amorphous mixed oxide of indium, gallium and zinc in the atomic proportions 2:3:1, In atom (bonded to 5 O; 3.74 Å from the defect) at an O vacancy (charge +2; the missing O was bonded to 2 In, 1 Ga and 1 Zn; nearest metals In at 2.3 Å, In at 2.6 Å, Zn at 2.7 Å, Ga at 2.7 Å and In at 3.4 Å)
functional: r²SCAN
remark: such values missed their lab check, which had only other elements; a learned potential made the glass
C_Q(¹¹⁵In): 211 MHz
EFG asymmetry parameter η: 0.42

amorphous indium-zinc oxide (2:1 In:Zn), In atom (bonded to 5 O at 2.04 to 2.25 Å), melt-quench model no. 8, without defects
functional: HSE06 on r2SCAN geometries
remark: such values missed their lab check, which had only other elements; a learned potential made the glass
C_Q(¹¹⁵In): 231 MHz

amorphous indium-zinc oxide (5:1 In:Zn), In atom (bonded to 5 O at 2.03 to 2.29 Å), melt-quench model no. 3, without defects
functional: r²SCAN
remark: such values missed their lab check, which had only other elements; a learned potential made the glass
C_Q(¹¹⁵In): -407 MHz
EFG asymmetry parameter η: 0.53

amorphous mixed oxide of indium, gallium and zinc in the atomic proportions 4:1:1, In atom (bonded to 6 O; 3.82 Å from the defect) at an O vacancy (charge +2; the missing O was bonded to 2 In, 1 Ga and 1 Zn; nearest metals Zn at 2.2 Å, Ga at 2.3 Å, In at 2.5 Å, In at 2.5 Å and Ga at 3.2 Å)
functional: HSE06 on r2SCAN geometries
remark: such values missed their lab check, which had only other elements; a learned potential made the glass; includes a lasting rearrangement of the glass
C_Q(¹¹⁵In): 160 MHz

amorphous In-Ga-Zn oxide (In:Ga:Zn = 2:1:3), In atom (bonded to 6 O; to 5 O without the defect; 2.94 Å from the defect) at interstitial H (charge -1; as a hydroxyl; nearest metals Zn at 2.5 Å, Ga at 2.7 Å, Zn at 2.7 Å, In at 2.9 Å and In at 2.9 Å)
functional: HSE06 on r2SCAN geometries
remark: such values missed their lab check, which had only other elements; a learned potential made the glass; it may ionize in a larger cell; metals trap two of the electrons, and in HSE06 such forms are almost never as stable as charge +1; includes a lasting rearrangement of the glass; the sign means little, as η is near 1
C_Q(¹¹⁵In): -99 MHz

amorphous In-Ga-Zn oxide (In:Ga:Zn = 2:1:1), In atom (bonded to 6 O; 2.69 Å from the defect) at interstitial H (charge -1; as a hydroxyl; nearest metals Zn at 2.6 Å, Ga at 2.7 Å, In at 2.7 Å, In at 2.7 Å and Zn at 3.1 Å)
functional: LAK on r2SCAN geometries
remark: such values missed their lab check, which had only other elements; a learned potential made the glass; it may ionize in a larger cell; metals trap two of the electrons, and in HSE06 such forms are almost never as stable as charge +1
C_Q(¹¹⁵In): 200 MHz

amorphous In-Ga-Zn oxide (In:Ga:Zn = 3:1:1), In atom (bonded to 6 O; 3.67 Å from the defect) at interstitial H (charge +1; as a hydroxyl; nearest metals In at 2.6 Å, In at 2.6 Å, In at 2.6 Å, Ga at 2.7 Å and In at 2.8 Å)
functional: LAK on r2SCAN geometries
remark: such values missed their lab check, which had only other elements; a learned potential made the glass; includes a lasting rearrangement of the glass
C_Q(¹¹⁵In): -150 MHz

amorphous In-Ga oxide (In:Ga = 2:1), In atom (bonded to 7 O; to 6 O without the defect; 2.63 Å from the defect) at interstitial H (charge -1; as a hydroxyl; nearest metals In at 2.6 Å, In at 2.6 Å, Ga at 2.8 Å, Ga at 2.9 Å and In at 2.9 Å)
functional: LAK on r2SCAN geometries
remark: such values missed their lab check, which had only other elements; a learned potential made the glass; it may ionize in a larger cell; metals trap two of the electrons, and in HSE06 such forms are almost never as stable as charge +1; includes a lasting rearrangement of the glass; the sign means little, as η is near 1
C_Q(¹¹⁵In): 151 MHz

amorphous In-Ga-Zn oxide (In:Ga:Zn = 5:1:6), In atom (bonded to 5 O; to 6 O without the defect; 2.56 Å from the defect) at an O vacancy (charge 0; the missing O was bonded to 3 In; nearest metals In at 1.5 Å, In at 2.2 Å, In at 2.6 Å, In at 3.5 Å and Zn at 3.5 Å)
functional: HSE06 on r2SCAN geometries
remark: such values missed their lab check, which had only other elements; a learned potential made the glass; includes a lasting rearrangement of the glass; the sign means little, as η is near 1
C_Q(¹¹⁵In): 293 MHz

amorphous In2O3 (a-In2O3), In atom (bonded to 5 O; 3.44 Å from the defect) at interstitial H (charge +1; as a hydroxyl; nearest metals In at 2.4 Å, In at 2.6 Å, In at 2.7 Å, In at 2.9 Å and In at 3.0 Å)
functional: LAK on r2SCAN geometries
remark: such values missed their lab check, which had only other elements; a learned potential made the glass
C_Q(¹¹⁵In): 226 MHz

amorphous mixed oxide of indium, gallium and zinc in the atomic proportions 3:2:1, In atom (bonded to 6 O; 2.87 Å from the defect) at interstitial H (charge -1; as a hydroxyl; nearest metals Ga at 2.3 Å, Ga at 2.6 Å, Zn at 2.6 Å, Ga at 2.7 Å and In at 2.9 Å)
functional: HSE06 on r2SCAN geometries
remark: such values missed their lab check, which had only other elements; a learned potential made the glass; it may ionize in a larger cell; metals trap two of the electrons, and in HSE06 such forms are almost never as stable as charge +1
C_Q(¹¹⁵In): 162 MHz

amorphous indium-gallium oxide (1:1 In:Ga), In atom (bonded to 6 O at 2.13 to 2.36 Å), melt-quench model no. 7, without defects
functional: r²SCAN
remark: such values missed their lab check, which had only other elements; a learned potential made the glass
C_Q(¹¹⁵In): -191 MHz
EFG asymmetry parameter η: 0.65

amorphous indium-zinc oxide (1:1 In:Zn), In atom (bonded to 5 O; 3.33 Å from the defect) at an O vacancy holding two H (charge 0; as two H on metals; the missing O was bonded to 3 In; nearest metals In at 1.9 Å, In at 2.3 Å, In at 2.4 Å, Zn at 3.2 Å and Zn at 3.3 Å)
functional: LAK on r2SCAN geometries
remark: such values missed their lab check, which had only other elements; a learned potential made the glass; includes a lasting rearrangement of the glass
C_Q(¹¹⁵In): 155 MHz

amorphous indium-gallium oxide (1:2 In:Ga), In atom (bonded to 6 O; 3.92 Å from the defect) at an O vacancy holding two H (charge 0; as two H on metals; the missing O was bonded to 2 Ga; nearest metals Ga at 1.7 Å, Ga at 1.9 Å, Ga at 2.6 Å, In at 3.4 Å and In at 3.5 Å)
functional: LAK on r2SCAN geometries
remark: such values missed their lab check, which had only other elements; a learned potential made the glass; includes a lasting rearrangement of the glass
C_Q(¹¹⁵In): -267 MHz

low-density non-crystalline InGaZnO4 (mass density 5.24 g/cm³), In atom (bonded to 5 O; 3.59 Å from the defect) at an O vacancy holding one H (charge -1; as H on metal; the missing O was bonded to 1 In, 1 Ga and 1 Zn; nearest metals Ga at 1.5 Å, Zn at 1.7 Å, In at 2.3 Å, Zn at 3.0 Å and Zn at 3.3 Å)
functional: HSE06 on r2SCAN geometries
remark: such values missed their lab check, which had only other elements; a learned potential made the glass; it may ionize in a larger cell; metals trap two of the electrons, and in HSE06 such forms are almost never as stable as charge +1; the sign means little, as η is near 1
C_Q(¹¹⁵In): -202 MHz

amorphous mixed oxide of indium, gallium and zinc in the atomic proportions 10:1:1, In atom (bonded to 5 O at 2.07 to 2.22 Å), melt-quench model no. 5, without defects
functional: r²SCAN
remark: such values missed their lab check, which had only other elements; a learned potential made the glass
C_Q(¹¹⁵In): 171 MHz
EFG asymmetry parameter η: 0.74

amorphous mixed oxide of indium, gallium and zinc in the atomic proportions 5:1:3, In atom (bonded to 5 O; 3.66 Å from the defect) at an O vacancy holding two H (charge +2; as one H on metal and a hydroxyl; the missing O was bonded to 2 In and 2 Zn; nearest metals In at 1.9 Å, Zn at 2.1 Å, Zn at 2.2 Å, In at 2.6 Å and Zn at 3.7 Å)
functional: r²SCAN
remark: such values missed their lab check, which had only other elements; a learned potential made the glass
C_Q(¹¹⁵In): -144 MHz
EFG asymmetry parameter η: 0.75

amorphous indium-zinc oxide (1:2 In:Zn), In atom (bonded to 6 O; 3.91 Å from the defect) at an O vacancy holding one H (charge +1; as H on metal; the missing O was bonded to 5 Zn; nearest metals Zn at 1.9 Å, Zn at 2.0 Å, Zn at 2.1 Å, Zn at 2.4 Å and Zn at 2.5 Å)
functional: HSE06 on r2SCAN geometries
remark: such values missed their lab check, which had only other elements; a learned potential made the glass; the sign means little, as η is near 1
C_Q(¹¹⁵In): -142 MHz

amorphous indium-gallium oxide (3:1 In:Ga), In atom (bonded to 6 O; 3.94 Å from the defect) at an O vacancy (charge +2; the missing O was bonded to 3 In and 1 Ga; nearest metals In at 2.1 Å, In at 2.2 Å, In at 2.6 Å, Ga at 2.6 Å and In at 3.6 Å)
functional: LAK on r2SCAN geometries
remark: such values missed their lab check, which had only other elements; a learned potential made the glass
C_Q(¹¹⁵In): -232 MHz